| Formula | Case | Method | Remark | ¹¹⁵In hyperfine A-tensor eigenvalue with the smallest absolute value [MHz] | Intermediate-magnitude principal value of the ¹¹⁵In hyperfine tensor [MHz] | A(¹¹⁵In) principal value (largest in magnitude) [MHz] |
|---|---|---|---|---|---|---|
| bixbyite In2O3 | bromine-for-oxygen substitution, charge +2, spin 1/2, about C1 symmetry, nucleus: In with 5 O at 2.06 to 2.22 Å and 1 Br at 2.97 Å, 5.12 Å from the atom with the most spin | HSE06 hybrid DFT | the isotropic part lacks core polarization | -41.1 | -47.5 | -48.0 |